TlMnBr3 (Pnma): calculated and measured properties

Density. Calculations give 5.61 g/cm³ with r2SCAN+U, 5.86 g/cm³ with r2SCAN+U+rVV10 and 5.87 g/cm³ with HSEsol. Measurements give 5.73 g/cm³ (NH4CdCl3 type, 298 K, pycnometry) and 5.77 g/cm³ (NH4CdCl3 type, X-ray density).